LAK on r2SCAN geometries predicts that an O atom (bonded to 1 Ga and 3 Zn; 3.59 Å from the defect) at interstitial H (charge -1; as a hydroxyl; nearest metals Zn at 2.5 Å, Ga at 2.8 Å, In at 2.9 Å, Zn at 3.0 Å and Ga at 3.1 Å) in amorphous InGaZnO$_4$ quenched at 270 K/ps (remark: such values missed their lab check; a learned potential made the glass; metals trap two of the electrons, and in HSE06 such forms are almost never as stable as charge +1; includes a lasting rearrangement of the glass) has a C_Q(¹⁷O) of -2.17 MHz.
rev-vdW-DF2 gives the surface reaction CH$_2$C_ads → CHC_ads + H_ads on NiSi(111), Ni/Si termination a length of the breaking C-H bond in the transition state of 1.90 Å, a modulus of the imaginary harmonic frequency of the transition structure on a rigid slab of 740 cm⁻¹, a Bader charge on the adsorbate in the transition state (net) of -2.52 e and a ZPE difference between transition state and initial state of -0.20 eV.